TiW (space group Cmmm, no. 65), -3% biaxial strain parallel to (001); LDA; average DOS within approximately ±0.2 eV of the Fermi level 1.424 states/eV per atom; Fermi-surface average of vF 4.041 10⁵ m/s
3R-NbS2 (space group R3m), +1.5% shear strain between [0001] and [11-20]; PBE+D3(BJ); average DOS within approximately ±0.2 eV of the Fermi level 0.858 states/eV per atom; Fermi-surface average of vF 2.494 10⁵ m/s; strain energy 0.167 meV atom⁻¹; shear stress σs 0.198 GPa
ordered Zr₀.₅Ti₀.₅Se₂, sheet, biaxial strain ε∥ = -0.5%; PBEsol; average DOS within approximately ±0.2 eV of the Fermi level 0.186 states/eV per atom; strain energy 0.558 meV atom⁻¹; avg. in-plane σ2D (tension > 0) -0.426 N/m
AlB2-type tantalum diboride; PBE; average DOS within approximately ±0.2 eV of the Fermi level 0.354 states/eV per atom; Fermi-surface average of vF 8.457 10⁵ m/s; direction-averaged Drude plasma frequency 9.033 eV; Drude ħω_p (ab-plane component) 8.893 eV; free-carrier plasma energy in the c direction 9.306 eV; ⟨ρλ⟩ (orientational average) 5.821 10⁻¹⁶ Ω m²
D019 SnV₃; PBE; average DOS within approximately ±0.2 eV of the Fermi level 1.335 states/eV per atom
Ge₂Ni₂Sr (space group I4/mmm, no. 139); WC; average DOS within approximately ±0.2 eV of the Fermi level 0.633 states/eV per atom
WC (space group P63mc), +2% biaxial strain in the (0001) plane; AM05; average DOS within approximately ±0.2 eV of the Fermi level 0.485 states/eV per atom
ordered W₀.₅Mo₀.₅N (space group P3̄m1, no. 164), +1.5% [0001]/[11̄00] shear strain; PW91; average DOS within approximately ±0.2 eV of the Fermi level 0.452 states/eV per atom; Fermi-surface average of vF 7.160 10⁵ m/s